DFT results

| Compound | Symmetry | Functional | Result |
|---|---|---|---|
| TiRu6Al5 | Cmmm, orthorhombic | DFT (r2SCAN) | nearest neighbours (Ru–Al) 2.57 Å; nearest neighbours (Ti–Ru) 2.61 Å |
| BiMgFeO5 | P21/c, monoclinic | r²SCAN+U | formation energy -1.67 eV/atom |
| Nb2V3Ni | P63/mmc, hexagonal | DFT (r2SCAN) | mean interband ε2 from 800 to 2500 nm 55 |
| Y2CuGe4O12 | P-1 | DFT (r2SCAN) | bulk modulus 102 GPa |